First-principles data

According to WC, orthorhombic Al3Ir3Ti2HfMg3 (No. 44) has a computed band gap of 0.99 eV.
According to HSE06, rhombohedral SrBa3O3 (No. 160) has a computed band gap of 0.58 eV.
At the RS-DDH level, gamma-Ca2SiO4 (Pnma) shows a computed band gap of 7.58 eV.
According to r2SCAN+rVV10, orthorhombic MgSrBa2S4 (No. 65) has a computed band gap of 2.62 eV.